| Crystal | Symmetry | Case | Method | Remark | Result |
|---|---|---|---|---|---|
| Fe₅Co₂Pd₃ | P4/mmm | - | EAM (force field) | - | incompressibility 167 GPa |
| SnGeSb₄Se₈ | - | free-standing 2D crystal | PBE+D3(BJ) | doubtful | CBM depth below vacuum 5.4 eV |